Computed values

Ti(IO3)4 in P-1 | hybrid DFT (HSE06) | computed smallest valence-to-conduction band separation at the same k-point: 3.84 eV
Hf3O3N2 in Cmc21, neutral Hf vacancy | DFT (r2SCAN) | ΔM_tot per vacancy: 0.00 Bohr magnetons
Na2(NO2)(NO3) in #5 | DFT (r2SCAN) | average volume per atom: 12.4 Å3/atom
LaAl2 in #191, vacancy: Al | r²SCAN, with the LDA for the positron | positron lifetime in the defect-free lattice: 213 ps | probability of finding the positron within 2 Å of the vacant aluminum site: 54 %
LiGaAlSbO6 in #33 | DFT (r2SCAN) | elastic shear modulus: 69 GPa | elastic modulus (E): 178 GPa
La2NdCuAl2O9 in #74 | DFT (r2SCAN) | average volume per atom: 11.0 Å3/atom
CuAlTe2 in Pmc21 | DFT (r2SCAN) | incompressibility: 56 GPa
Hg3Pb in Cmcm | DFT (r2SCAN) | formation enthalpy: 0.02 eV per atom
Fe9Ga (210) surface in #83 | DFT (r2SCAN) | electron work function: 4.53 eV
TlAgMgHgS4 (101) surface in #82 | DFT (r2SCAN) | surface formation energy: 0.45 J m⁻²
Pd7Te in #225 | DFT (r2SCAN) | density: 11.56 g cm⁻³ | energy above the convex hull of competing phases: 40 meV atom⁻¹ | cohesive energy: 3.99 eV per atom | N(EF): 1.29 per eV per atom
Cu2HgSnTeSe3 in #8 | r²SCAN+rVV10 | density: 6.58 g cm⁻³ | energy above the convex hull of competing phases: 30 meV atom⁻¹ | cohesive energy: 3.16 eV per atom